Crystal  System  Functional  Remark  Thermodynamic transition level ε(0/-2) relative to the 4H-SiC valence band maximum [eV]
an O vacancy with added 2 F near the interface of SiO2 on the polar faces of 4H-SiC  0.7 Å into the amorphous SiO2 from interface 2, the C face, (000-1), of 4H-SiC against SiO2  r²SCAN  one site in one model; its depth differs with its charge; the same calculation in HSE06 missed its lab check  2.06